First-principles data

Formula, Space group, Functional, Remark, Enthalpy of formation [eV/atom], lab value
SrPbC4N4S4, C2, PBEsol, -, -0.17, -
CuInTe2, Pmn21, MS-B86bl, doubtful: it includes the strain energy of another functional's geometry, -0.22, CuInTe2 (I-42d): formation enthalpy -0.2775 eV/atom